First-principles data

Task: estimate the PET-OMAD-S+D3(BJ) (machine-learned potential) result for ordered In0.25Ga0.75Te0.75S0.25 in P3m1 (-1% biaxial strain parallel to (0001)) (remark: without LO-TO splitting).
Answer: highest phonon wavenumber at q = 0 (without LO–TO splitting) 293 cm⁻¹